Calculated properties

Crystal	Space group	Case	Theory	Remark	Result
InGaZnO4 with an amorphous structure	-	O atom (bonded to 3 In; 3.22 Å from the defect) at interstitial H (charge -1; as H on metal; nearest metals In at 1.8 Å, Zn at 2.0 Å, In at 2.2 Å, In at 2.7 Å and Zn at 2.8 Å)	DFT (r2SCAN)	not checked against measurements; a learned potential made the glass; usually not the lowest form at this charge; without the cell's charged background, about 0.2 eV higher per unit of positive charge; with the core hole its sign may differ	O 1s BE shift (initial state only) vs. mean O BE of the defect-free film -0.52 eV; initial-state O 1s core-level shift (CLS) from the same atom's binding energy in the pristine structure -0.14 eV
NH2/NH-terminated β-Si3N4(0001) (6.0 NH2/nm², 6.0 NH/nm²)	-	etch step (*N)2(*NH)Si(OH) + HF(g) + H2O(g) → (*N)2SiF(OH)···*NH2 + H2O(g) (HF adding across the Si-N back bond (to *NH), with H2O as the proton's relay), simulation cell of 1.50 nm²	HSE06-D3(BJ)//r2SCAN+rVV10	-	calculated electronic gap of the starting thin slab model, counting surface states 4.39 eV; E_HOMO − E_vac of the slab before reaction -5.08 eV; LUMO level of the slab before the etch step (E_vac = 0) -0.69 eV; calculated HOMO–LUMO gap of the thin slab after the step (including surface states, any gaseous product removed) 4.40 eV; E_HOMO of the reacted slab (E_vac = 0, any gas product removed) -5.23 eV; position of the slab's lowest empty electronic level after the step and loss of any gaseous product (vacuum level set to zero) -0.83 eV
hexagonal La2O3	P-3m1	Mn on La's site, net spin 4 μB at charge 0 and 5 μB at charge -1	DD-r2SCAN	the host also self-traps holes; such values missed their lab check	vertical transition energy for radiative hole capture, initial charge state -1 0.72 eV; vertical absorption energy for exciting a valence band electron to the defect at charge 0 5.17 eV
LaNi2Sn2	I4/mmm	r2SCAN structure	DFT (PBEsol)	-	a-axis ρ₀λ figure of merit in the constant-mean-free-path approximation 13.4 ×10⁻¹⁶ Ω m²; ρ₀λ product along c (constant mean free path approximation) 10.2 ×10⁻¹⁶ Ω m²; resistivity × mean free path (constant MFP, based on direction-averaged conductivity) 12.1 ×10⁻¹⁶ Ω m²
Au(111) (clean surface)	-	ordered monolayer of the thiol C11H25NS (R-SH → RS* + ½ H2, R = 11-aminoundecyl), coverage 3.92 molecules nm⁻², 2 per surface cell	optB88-vdW on rev-vdW-DF2 geometries	not checked against measurements; without the metal adatoms that real thiolates bind; without the herringbone reconstruction	reaction energy per molecule relative to the uncoated surface and gas-phase molecules (negative = favorable) -1.86 eV
aluminum–barium neutral-atom pair in isolation	-	lowest-energy state found, with respect to the isolated atoms	scalar-relativistic MP2	not checked against measurements	interatomic potential energy U(r) at r = 0.7 Å 484.7 eV; interatomic potential energy U(r) at r = 0.8 Å 304.4 eV; interatomic potential energy U(r) at r = 0.9 Å 201.5 eV; interatomic potential energy U(r) at r = 1 Å 140.5 eV; interatomic potential energy U(r) at r = 1.1 Å 100.9 eV; interatomic potential energy U(r) at r = 1.2 Å 72.79 eV
CH2C* → CH2* + C* on Pt(111)	-	-	harmonic transition-state theory on RPBE//rev-vdW-DF2	-	log10 of the forward rate coefficient in s⁻¹ at 200 °C -8.6; log10 of the forward rate coefficient in s⁻¹ at 300 °C -4.8; log10 of the forward rate coefficient in s⁻¹ at 400 °C -2.1; log10 of the site-normalized backward rate constant in s⁻¹ at unit coverages, 300 °C 1.0
C in place of one Si atom 1.5 Å below the Si-terminated CoSi2(111) surface	-	-	BEEF-vdW on rescaled rev-vdW-DF2 geometries	the same calculation in rev-vdW-DF2 missed its lab check on pure metals; the thin clean slab is slightly more stable with its upper planes slid; a whole plane shifted sideways, so it may depend on the slab's size	ΔE_sub for C replacing Si, with μ(C) = E(CH4, gas) − 2 E(H2, gas) and μ(Si) = E(solid Si) per atom 4.09 eV
Si(100)-(2×1), with one OH and one H on each dimer, and every OH on the same side of the row	-	C atom (in C11H24N3Zr; bonded to 3 H and N; C-N 1.45 Å; one of 2 alike) of reacted ZrCp(NMe2)3 (turned into C11H24N3Zr (with H from the slab, on O)), coverage 0.85 per nm²	PBEsol ΔSCF on r2SCAN+rVV10 geometries	its lab check passed, but had no case like this; other products may be lower	C 1s binding energy (referenced to the vacuum level of the adsorbate-free surface, calibrated to one measured line) 289.26 eV
orthorhombic PtYGe	Pnma, #62	DFT-r2SCAN optimised structure, b0 < a0 < c0	hybrid DFT (HSE06)	-	ballistic conductance per unit area across the (001) plane 0.330 ×10¹⁵ S/m²; ballistic conductance per unit area across the (100) plane 0.385 ×10¹⁵ S/m²; ballistic conductance per unit area across the (010) plane 0.540 ×10¹⁵ S/m²; ballistic conductance per unit area across the (110) plane 0.499 ×10¹⁵ S/m²; ballistic conductance per unit area across the (101) plane 0.364 ×10¹⁵ S/m²; ballistic conductance per unit area across the (011) plane 0.501 ×10¹⁵ S/m²
gas-phase reaction Zr(MeCp)2Me(OMe) + NH3 → Zr(MeCp)2Me(NH2) + MeOH	-	-	ωB97M-V	not checked against measurements; the saddle lies below the separated products; the barrier from the reactants' complex may be much higher	apparent enthalpy barrier of the single step at 298 K, relative to infinitely separated reactants 63.5 kJ/mol; ΔG‡ (298 K, 1 bar), one step, relative to separated reactants 116 kJ/mol; ΔG‡ (500 K, 1 bar), one step, relative to separated reactants 151 kJ/mol; ΔG‡ (700 K, 1 bar), one step, relative to separated reactants 187 kJ/mol; entropy change from separated reactants to the transition state of one step (298 K, 1 bar) -175 J/(mol K)
formation of In(CH2)(CH3)2 and H2O from In(CH3)3 and OH via gas-phase abstraction	-	-	PBE0-D3(BJ)//ωB97X-D3(BJ)	-	reaction enthalpy ΔHr (298 K) -70.9 kJ/mol
gaseous MoCl3I⁻	-	quartet, anion of: trichloroiodomolybdenum	ωB97M-V//ωB97X-D3(BJ)	the doublet is spin-contaminated, so the true gap may differ much	doublet-state electronic energy with respect to the quartet state 0.44 eV
cubic BN	F-43m, #216	ruthenium substituting for boron, defect charge of +1	HSE06 (partly with r2SCAN force constants) + T-matrix	not checked against measurements; the defect's scattering is probably a little low; a weak resonance can come from the cell's size; from a small supercell, whose images affect the defect strongly	resonance frequency for phonon scattering 5.2 THz
gas-phase dissociative electron attachment e⁻ + SiF2(OMe) → SiF2 + OCH3⁻	-	-	r2SCAN-D4//ωB97X-D3(BJ)	not checked against measurements	thermochemical threshold at 0 K 1.59 eV
gas-phase reaction AlH2(SH) → AlH2 + SH	-	-	a collision-limit estimate on PBE0-D3(BJ)	not checked against measurements	log10 of an upper bound on the high-pressure rate constant in s⁻¹ at 200 °C -26.2; log10 of an upper bound on the high-pressure rate constant in s⁻¹ at 300 °C -18.7; log10 of an upper bound on the high-pressure rate constant in s⁻¹ at 400 °C -13.4
aqueous ligand exchange [Fe(H2O)6]²⁺ + F⁻ → [FeF(H2O)5]⁺ + H2O	-	-	ωB97M-V/SMD//B3LYP-D4 with 12 explicit outer waters	this method missed its lab check; the method's mean absolute error on like measurements is 1.8 log units	decadic logarithm of the complexation constant at 25 °C 4.2; standard molar Gibbs energy of reaction at 25 °C -24.1 kJ/mol
a free-standing (110) film of 8 cation layers cut from polar orthorhombic (Pca21) Hf0.5Zr0.5O2	-	polar axis c, Hf and Zr in alternate planes, at -3% biaxial strain, bare	PBEsol on r2SCAN+rVV10 geometries	not checked against measurements; it may have no barrier to the lower form; only metastable	surface energy γ (mean of both faces, relative to the equally strained crystal) 1.75 J/m²; energy with respect to strain-free monoclinic bulk (P21/c) 607.1 meV per cation; abs. face-to-face vacuum-level offset 0.01 eV
CH2CH2CH2C adsorbed on Ir(111)	-	-	rev-vdW-DF2	-	net atoms-in-molecules (AIM) charge of the adsorbate -0.31 e; work function shift on adsorption at 1 adsorbate per 1.03 nm² -0.70 eV; top harmonic vibrational frequency of the adsorbed species 2982 cm-1
an isolated pair of neutral Al and Mo atoms	-	lowest electronic state found, relative to the separate atoms	scalar-relativistic MP2	not checked against measurements	interatomic potential energy U(r) at r = 2.2 Å -0.457 eV; interatomic potential energy U(r) at r = 2.4 Å -0.782 eV
amorphous HfO2 with 6.7 OH per nm²	-	(cyclopentadienyl)tris(dimethylamido)hafnium adsorbed on a full inhibitor layer of benzenethiol (bound by PhSH + OH* → C6H5S* + H2O; 4.2 per nm²), 1.19 nm² cell	transition-state theory on rev-vdW-DF2//r2SCAN+rVV10	not checked against measurements; one patch of a glass that a learned potential made; with estimated vibrations	decadic logarithm of the molecular desorption rate constant in s⁻¹ at 150 °C 11.6
N on O's site in amorphous Ga-Zn oxide (Ga:Zn = 5:1)	-	at an O site originally bonded to Ga at 1.82 Å, Ga at 1.84 Å, Ga at 1.95 Å, Fermi level at the conduction band minimum, against ½N2 and ½O2	DD-PBE0	a learned potential made the glass; not checked against measurements, and a related check on crystals missed; a single hole may be bound too weakly; one site in one model; may include the glass's own relaxation	E_form, charge state 0 4.58 eV
In_Si point defect in suspended monolayer MoSi2N4	-	-	r2SCAN+rVV10	-	preferred charge state when the Fermi level lies at the middle of the band gap -1 e
monoclinic P21/c ZrO2 with 6.25% cation-site La doping and 1.56% of O sites vacant for charge compensation	-	-2% biaxial strain relative to the polar phase's (001) plane, lowest-energy orientation for this phase, one Zr30La2O63 SQS cell	r2SCAN+rVV10	-	average AIM (Bader) charge of La 2.13 e; average AIM (Bader) charge of Zr 2.67 e; average AIM (Bader) charge of O -1.34 e
(110) surface of GaAs with one OH group bound to each outermost gallium atom and one hydrogen atom to each outermost arsenic atom	-	Cl atom (in ClMoO2; bonded to Mo) of the adsorbed product of the step O-H* + MoO2Cl2 → O-MoO2Cl* + HCl, coverage = 0.74/nm2	r2SCAN ΔSCF on r2SCAN+rVV10 geometries	not checked against measurements; the surface is metastable, as it has a lower form; the product may have lower forms; less sure, as electrons probably drifted into a level that the hole pulls down	Cl 2p3/2 binding energy shift relative to Cl bonded to Mo in gas-phase MoO2Cl2 -2.03 eV; final-state term of ΔBE(Cl 2p3/2) vs. gas-phase MoO2Cl2 (reference Cl bonded to Mo) -1.26 eV
H-transfer step from adsorbed CH3CCH to the Ru(10-11) surface, CH3CCH* → CH3CC* + H*	-	-	rev-vdW-DF2	-	d(C–H) at the transition state for the bond being cleaved 1.48 Å; absolute value of the transition-state imaginary frequency, frozen slab 805 cm-1; net QTAIM charge on the adsorbate in the transition state -0.60 e; ΔE_ZPE‡ for the forward reaction -0.14 eV
W solute at the Ru(0001)∥BLG coincidence-lattice interface	-	interfacial area of 0.82 nm² per solute, 13:16 surface-cell matching, rotated 13.9°, strains of -1% and -1% applied to the graphene	rev-vdW-DF2	not checked against measurements; an idealized interface, with no sites tried inside the graphene	lowest segregation energy, referenced to a substitutional site in bulk Ru (negative values favour segregation) -0.36 eV
the gas-phase reaction Li(Me-amd) + H2O → Li(OH) + HMe-amd	-	Me-amd: N,N'-dimethylacetamidinato	transition-state theory on ωB97M(2)//PBE0-D3(BJ)	not checked against measurements; the saddle lies below the separated products; the reactants first form a complex; the barrier from the reactants' complex may be much higher	log10(k_obs/s⁻¹) under pseudo-first-order conditions, 100 Pa co-reactant, 200 °C 3.6; log10(k_obs/s⁻¹) under pseudo-first-order conditions, 100 Pa co-reactant, 300 °C 4.2; log10(k_obs/s⁻¹) under pseudo-first-order conditions, 100 Pa co-reactant, 400 °C 4.7
SiH3N(CH3)2_ad → N(CH3)2_ad + SiH3_ad on ZrSi2(021) (Si-term., c < a < b)	-	-	harmonic transition-state theory on r2SCAN+rVV10//rev-vdW-DF2	the same calculation in rev-vdW-DF2 missed its lab check on barriers; the path may rise further; only an estimate, as no saddle converged	log10 of the forward rate coefficient in s⁻¹ at 200 °C 10.3; log10 of the forward rate coefficient in s⁻¹ at 300 °C 10.8; log10 of the forward rate coefficient in s⁻¹ at 400 °C 11.1; log10 of the site-normalized backward rate constant in s⁻¹ at unit coverages, 300 °C -0.6; log10 of the reaction probability per incident gas molecule at 300 °C 0.0
transition state in the aqueous cleavage of the Si-Si bond of SiH2(OH)-SiH2BH3⁻ (a cluster model of boron-doped silicon) by water	-	3 further explicit waters, in pure water, direct path with no adduct; at this point: Si-O forms, Si-Si breaks and 4 H transfers	B3LYP-D4/C-PCM	-	internuclear distance of the scissile Si–Si bond to the leaving group 3.066 Å; imaginary frequency (absolute value) 230 cm-1; length of the forming Si–O bond 1.688 Å; bond angle between the attacking and departing groups 80 deg
CHNH(a) → HCN(a) + H(a) on the Si-terminated (110) face of Mo3Si	-	-	r2SCAN+rVV10//rev-vdW-DF2	not checked against measurements	reaction energy at infinite separation of the adsorbed species 0.36 eV
gaseous BMe2(OSiMe3)	-	name: dimethyl(trimethylsiloxy)borane	ωB97M-V//ωB97X-D3(BJ)	not checked against measurements	ionization energy without geometry relaxation 9.79 eV; adiabatic ionization energy (AIE) 9.04 eV